Computed values

formula  symmetry  case  method  remark  result
SiO2 on the {0001} faces of 4H-SiC  -  O atom (bonded to 1 C at 1.21 Å; bonded to the added C; 3.4 Å into the amorphous SiO2 from the interface at the C face (000-1) of 4H-SiC) at interstitial C (charge 0; 2.2 Å into the amorphous SiO2 from the interface at the C face (000-1) of 4H-SiC) in a stack  HSE06 ΔSCF  atoms' shifts narrowly missed their lab check; one small model of the interface; atoms move off their sites  O 1s binding energy shift relative to the average inside the defect-free amorphous SiO2 -0.84 eV
amorphous SiO2 with 4.1 OH groups/nm²  -  O atom (in CH2O; bonded to C, and to Si of the surface) of reacted HCHO (inserted into a surface Si-O bond), θ = 0.69 nm⁻²  HSE06 ΔSCF on r2SCAN+rVV10 geometries  not checked against measurements; one small patch, and a learned potential made the glass; the surface is metastable, as it has a lower form; other products may be lower  E_B(O 1s) − E_B(O 1s, O bonded to C in HCHO gas) -0.96 eV
β-Ga2O3  C2/m  F on O's site, charge +1, on the O site with 3 Ga at 1.84 to 1.94 Å, atom: O with 4 Ga at 1.90 to 2.06 Å, 2.7 Å from the defect  r2SCAN ΔSCF  such values missed their lab check  O 1s core-level shift relative to the same site in the perfect crystal 0.65 eV; O 1s binding energy minus its site-averaged value in the defect-free lattice 0.75 eV; initial-state component of the oxygen 1s XPS chemical shift, referenced to the same crystallographic site in the defect-free host 0.67 eV; final-state contribution to the O 1s core-level shift relative to the same site in the perfect crystal -0.02 eV
amorphous indium zinc oxide with an atomic In:Zn ratio of 1:3  -  O atom (neighbours Zn at 1.94 Å (which has 4 O), Zn at 1.96 Å (3 O), Zn at 2.16 Å (5 O), In at 2.27 Å (6 O); 2.52 Å from the defect) at an O vacancy (charge +2; the missing O was bonded to 1 In and 3 Zn; nearest metals Zn at 2.1 Å, In at 2.2 Å, Zn at 2.3 Å, Zn at 2.4 Å and In at 3.4 Å)  LAK ΔSCF on r2SCAN geometries  not checked against measurements; a learned potential made the glass; includes a lasting rearrangement of the glass; without the cell's charged background, about 0.2 eV higher per unit of positive charge  O 1s XPS binding energy shift vs. the mean over O atoms in the defect-free film 0.09 eV
reduced-density amorphous InGaZnO4 (ρ = 5.53 g cm⁻³)  -  O atom (neighbours Ga at 1.90 Å (which has 4 O), Ga at 1.95 Å (4 O), Zn at 2.09 Å (4 O), In at 2.31 Å (4 O); 2.86 Å from the defect) at an O vacancy (charge +2; the missing O was bonded to 1 In and 2 Ga; nearest metals In at 2.1 Å, Ga at 2.6 Å, Ga at 2.6 Å, In at 3.3 Å and Zn at 3.4 Å)  r2SCAN ΔSCF  not checked against measurements; a learned potential made the glass; without the cell's charged background, about 0.2 eV higher per unit of positive charge  O 1s XPS binding energy shift vs. the mean over O atoms in the defect-free film 1.42 eV
amorphous In-Ga-Zn oxide (In:Ga:Zn = 3:1:2)  -  O atom (of a hydroxyl; neighbours Zn at 1.94 Å (which has 4 O), In at 2.13 Å (6 O), In at 2.31 Å (5 O); H at 1.046 Å; 1.05 Å from the defect) at interstitial H (charge +1; as a hydroxyl; nearest metals Zn at 2.3 Å, Zn at 2.4 Å, In at 2.6 Å, In at 2.6 Å and In at 2.8 Å)  HSE06 ΔSCF on r2SCAN geometries  a learned potential made the glass; without the cell's charged background, about 0.2 eV higher per unit of positive charge  O 1s XPS binding energy shift vs. the mean over O atoms in the defect-free film 1.22 eV
baddeleyite-type HfO2  -  tellurium substituting for oxygen, charge 0, on the O site with 3 Hf at 2.04 to 2.14 Å, atom: O with 4 Hf at 2.03 to 2.27 Å, 4.4 Å from the defect  PBEsol ΔSCF on r2SCAN geometries  such values missed their lab check  O 1s core-level shift relative to the same site in the perfect crystal 0.39 eV; O 1s binding energy minus its site-averaged value in the defect-free lattice 0.63 eV
orthorhombic Hf0.5Zr0.5O2(100) on amorphous SiO2  -  O atom (bonded to 1 Si at 1.60 Å and 1 Zr at 2.04 Å with an angle of 103°; 0.9 Å into the amorphous SiO2 from the interface) in a stack  HSE06 ΔSCF  atoms' shifts narrowly missed their lab check; one small model of the interface; the alloy is an ordered stand-in; includes this model's interface dipole  O 1s binding energy minus its mean value inside the orthorhombic Hf0.5Zr0.5O2 -0.44 eV
HfO2/SiO2 on Si(001) (model 2)  -  O atom (bonded to 2 Si at 1.62 to 1.70 Å with an angle of 129°; 3.3 Å from the defect's centre; 1.1 Å into the amorphous SiO2 from the Si/SiO2 interface at the channel's lower face) at a Si dangling bond (backed by three Si) (charge -1; 0.3 Å into the Si from the Si/SiO2 interface at the channel's lower face) in a stack  HSE06 ΔSCF  atoms' shifts narrowly missed their lab check; one small model of the interface  E_B(O 1s) − mean E_B(O 1s, interior of defect-free a-SiO2 on the upper channel face) -1.62 eV
amorphous In-Ga-Zn oxide (In:Ga:Zn = 1:1:2)  -  O atom (of a hydroxyl; neighbours Ga at 1.87 Å (which has 4 O), Zn at 1.93 Å (4 O); H at 1.012 Å; 1.01 Å from the defect) at interstitial H (charge +1; as a hydroxyl; nearest metals Zn at 2.3 Å, Ga at 2.4 Å, Ga at 2.7 Å, Zn at 2.9 Å and Zn at 3.1 Å)  r2SCAN ΔSCF  a learned potential made the glass; includes a lasting rearrangement of the glass; without the cell's charged background, about 0.2 eV higher per unit of positive charge  O 1s XPS binding energy shift vs. the mean over O atoms in the defect-free film 1.46 eV
cubic Y2O3  Ia-3  vacancy of Y next to interstitial H, charge -2, on the Y site with 6 O at 2.25 to 2.33 Å, atom: O with 1 H at 0.98 Å and 3 Y at 2.33 to 2.42 Å, 1.0 Å from the defect  HSE06 ΔSCF on r2SCAN geometries  such values missed their lab check  E_B(O 1s) − E_B(O 1s, perfect crystal) 1.55 eV
amorphous indium gallium oxide with an atomic In:Ga ratio of 3:1  -  O atom (neighbours Ga at 1.98 Å (which has 4 O), In at 2.13 Å (5 O), In at 2.24 Å (6 O), In at 2.25 Å (6 O); 2.62 Å from the defect) at an O vacancy holding two H (charge 0; as two H on metals; the missing O was bonded to 2 In and 2 Ga; nearest metals Ga at 2.1 Å, In at 2.1 Å, Ga at 2.2 Å, In at 2.5 Å and Ga at 3.3 Å)  r2SCAN ΔSCF  not checked against measurements; a learned potential made the glass  O 1s XPS binding energy shift vs. the mean over O atoms in the defect-free film 0.23 eV
bare TiN(100)  -  O atom (bonded to C and Si, and to Ti of the surface) of intact adsorbed SiMe3(OMe), coverage 0.86 per nm²  RPBE ΔSCF on r2SCAN+rVV10 geometries  not checked against measurements; the hole is probably overscreened in this small cell  core-level O 1s binding-energy shift (relative to O bonded to C and Si in gaseous SiMe3(OMe), after adding the adsorbate-free surface's work function) -0.95 eV
a-SiO2/a-InGaZnO4 stack (model 2)  -  O atom (bonded to 1 W at 1.74 Å and 1 Ga at 2.01 Å with an angle of 140°; bonded to the added W; 6.1 Å into the amorphous InGaZnO4 from the interface) at W on Ga's site with added H (charge +4; 5.9 Å into the amorphous InGaZnO4 from the interface) in a stack  HSE06 ΔSCF  atoms' shifts narrowly missed their lab check; one small model of the interface; includes a wider rearrangement of the stack  change in the same atom's O 1s binding energy on introducing the defect 1.24 eV
bare Rh(111) slab  -  O atom (bonded to S, and to Rh of the surface) of intact adsorbed SOCl2, θ = 1.01 nm⁻²  r2SCAN ΔSCF on r2SCAN+rVV10 geometries  not checked against measurements; at best metastable, as a reacted form is lower  O 1s core-electron binding energy shift (ΔCEBE) relative to O bound to S in an isolated SOCl2 molecule once the adsorbate-free substrate's work function is added -3.02 eV; O 1s initial-state shift vs. S-bound O in SOCl2(g), adsorbate-free surface work function added 0.14 eV; O 1s core-level shift minus its initial-state part, both relative to O bonded to S in gas-phase SOCl2 and with the adsorbate-free surface work function added -3.16 eV
Si0.5Ge0.5(100)-(2×1) slab whose dimer atoms each carry one H  -  O atom (in Cl2HMoO; bonded to Mo) of reacted MoO2Cl2 (split into Cl2HMoO (with H from the slab, on Ge) and O (on Si)), θ = 0.82 nm⁻²  r2SCAN ΔSCF on r2SCAN+rVV10 geometries  not checked against measurements; one random arrangement of the alloy; other products may be lower; less sure, as electrons probably drifted into a level that the hole pulls down  E_B(O 1s) − E_B(O 1s, O bonded to Mo in MoO2Cl2 gas) -2.39 eV; screening contribution to the O 1s binding energy shift with respect to O bound to Mo in gaseous MoO2Cl2 -2.46 eV
monoclinic HfO2(010) between Pt(111) electrodes  -  O atom (bonded to 4 Hf at 2.13 to 2.31 Å; 4.2 Å into the monoclinic HfO2(010) from the electrode's outer plane) in a stack  LAK ΔSCF on r2SCAN geometries  atoms' shifts narrowly missed their lab check; one small model of the interface; the shift's zero is unsure by a few tenths of an eV  ΔE_B(O 1s) relative to the m-HfO2(010) average taken 3–5.5 Å from the metal electrode -0.05 eV
amorphous Ga-Zn oxide (Ga:Zn = 1:5)  -  O atom (of a hydroxyl; neighbours Zn at 1.98 Å (which has 4 O), Zn at 2.04 Å (4 O); H at 0.968 Å; 0.97 Å from the defect) at an O vacancy holding two H (charge +2; as one H on metal and a hydroxyl; the missing O was bonded to 2 Ga and 1 Zn; nearest metals Ga at 1.4 Å, Zn at 1.9 Å, Ga at 2.3 Å, Zn at 3.6 Å and Zn at 3.6 Å)  r2SCAN ΔSCF  a learned potential made the glass; includes a lasting rearrangement of the glass; without the cell's charged background, about 0.2 eV higher per unit of positive charge  O 1s XPS binding energy shift vs. the mean over O atoms in the defect-free film 1.11 eV
nitrided SiO2 on Si(001)  -  O atom (bonded to 2 Si at 1.62 to 1.66 Å with an angle of 144°; 3.2 Å from the defect's centre; 1.7 Å into the amorphous SiO2 from the interface) at a Si dangling bond (backed by three Si, a model of the Pb1 centre) (charge -1; 0.3 Å into the Si from the interface) in a stack  r2SCAN ΔSCF on HSE06 geometries  atoms' shifts narrowly missed their lab check; one small model of the interface  O 1s binding energy shift relative to the average inside the defect-free amorphous SiO2 -1.32 eV
monoclinic ZrO2  P21/c, monoclinic  nitrogen substituting for oxygen, charge -1, on the O site with 4 Zr at 2.15 to 2.27 Å, atom: O with 3 Zr at 2.05 to 2.14 Å, 4.3 Å from the defect  HSE06 ΔSCF on r2SCAN geometries  such values missed their lab check  O 1s core-level shift relative to the same site in the perfect crystal -0.33 eV; O 1s binding energy minus its site-averaged value in the defect-free lattice -0.58 eV
amorphous gallium zinc oxide with an atomic Ga:Zn ratio of 1:2  -  O atom (of a hydroxyl; neighbours Ga at 1.87 Å (which has 3 O), Zn at 2.03 Å (4 O), Zn at 2.15 Å (4 O); H at 1.020 Å; 1.02 Å from the defect) at an O vacancy holding two H (charge +2; as one H on metal and a hydroxyl; the missing O was bonded to 2 Ga and 1 Zn; nearest metals Ga at 1.8 Å, Ga at 1.9 Å, Zn at 2.3 Å, Zn at 2.7 Å and Zn at 3.6 Å)  r2SCAN ΔSCF  a learned potential made the glass; without the cell's charged background, about 0.2 eV higher per unit of positive charge  O 1s XPS binding energy shift vs. the mean over O atoms in the defect-free film 2.14 eV
HfZrO4  Pc, monoclinic  silicon–silicon complex (Si_Hf–Si_Hf), polar orthorhombic phase, Hf and Zr in alternate (001) planes, charge 0, atom: O with 1 Si at 1.71 Å and 2 Zr at 2.07 to 2.23 Å, 1.7 Å from the defect  PBEsol ΔSCF on r2SCAN geometries  such values missed their lab check  O 1s core-level shift relative to the same site in the perfect crystal -0.34 eV; O 1s binding energy minus its site-averaged value in the defect-free lattice -0.11 eV
Al2O3/Al0.25Ga0.75N(0001)  -  O atom (bonded to 3 Al at 1.82 to 1.95 Å; 5.2 Å from the defect's centre; 3.3 Å into the amorphous Al2O3 from the interface at the Ga face (0001) of Al0.25Ga0.75N) at an O vacancy (charge +2; 4.8 Å into the amorphous Al2O3 from the interface at the Ga face (0001) of Al0.25Ga0.75N) in a stack  r2SCAN ΔSCF on HSE06 geometries  atoms' shifts narrowly missed their lab check; one small model of the interface; the glass has partly ordered; includes a wider rearrangement of the stack  change in the same atom's O 1s binding energy on introducing the defect 1.21 eV
a-In–Ga–Zn–O with cation ratio In:Ga:Zn = 10:1:1  -  O atom (of a hydroxyl; neighbours In at 2.15 Å (which has 5 O), In at 2.17 Å (6 O), In at 2.35 Å (5 O); H at 0.986 Å; 0.99 Å from the defect) at interstitial H (charge -1; as a hydroxyl; nearest metals In at 2.4 Å, In at 2.5 Å, In at 2.6 Å, In at 2.7 Å and In at 2.9 Å)  HSE06 ΔSCF on r2SCAN geometries  a learned potential made the glass; the structure isn't a minimum in HSE06; it may ionize in a larger cell; metals trap two of the electrons, and in HSE06 such forms are almost never as stable as charge +1; includes a lasting rearrangement of the glass; without the cell's charged background, about 0.2 eV higher per unit of positive charge  O 1s XPS binding energy shift vs. the mean over O atoms in the defect-free film 1.55 eV